tellurium dioxide (P4$_{1}$2$_{1}$2) was studied in DD-r2SCANH with spin-orbit coupling, where its excess of the least direct gap over the band gap by DD-r2SCANH equals 0.12 eV.